Pnma Sn2S3(101) on P-4m2 Ga2AsP(100) [zincblende (110)]; r²SCAN+rVV10; work of separation 0.30 J/m2; minimum distance across the interface d$_{min}$ 2.65 Å; potential step due to the interface dipole -0.62 eV